DFT results

Formula	Case	Theory	Mean Rh–O(hydroxido) bond length [Å]	Average Rh–Ow bond distance [Å]	Mean number of H-bonds donated by the solute to the outer waters	Mean H-bond count with outer waters (solute as acceptor)
aqueous [Rh(OH)3(H2O)3]	octahedral, singlet	B3LYP-D4/C-PCM with 12 explicit outer waters	2.014	2.108	7.7	7